DFT results

With HISS, we obtain for C on O's site next to F on O's site in alpha-quartz SiO2 [P3221] (net spin 0 μB at charge +1 and 1 μB at charge 0) (remark: such barriers missed their lab check, and real ones can be far lower) a classical capture barrier from the configuration-coordinate curves (hole capture at charge 0) of 0.17 eV and a Marcus capture barrier (hole capture at charge 0) of 0.11 eV.